1. GaGeAsSe (space group P3m1): r2SCAN+rVV10 linear pressure coefficient of Eg -235 meV/GPa, calculated ∂Eg/∂(ln V) 5.77 eV, calculated dE_g^dir/d ln V 3.97 eV, bulk modulus 24.5 GPa
2. SrMn(SeO4)2 (space group No. 148): r2SCAN+U linear pressure coefficient of Eg -21.3 meV/GPa, calculated ∂Eg/∂(ln V) 1.20 eV, calculated dE_g^dir/d ln V 1.06 eV, relative change in magnetic moment per unit volumetric strain, (dM/M)/(dV/V) 0.00, bulk modulus 56.2 GPa
3. Sr2Ag2SeSF2 (space group No. 99): DFT-r2SCAN linear pressure coefficient of Eg 41.6 meV/GPa, calculated ∂Eg/∂(ln V) -2.54 eV, calculated dE_g^dir/d ln V -2.54 eV, bulk modulus 61.1 GPa
4. cubic KMgCl3: DFT-r2SCAN linear pressure coefficient of Eg 143 meV/GPa, calculated ∂Eg/∂(ln V) -5.14 eV, calculated dE_g^dir/d ln V -5.53 eV, bulk modulus 35.9 GPa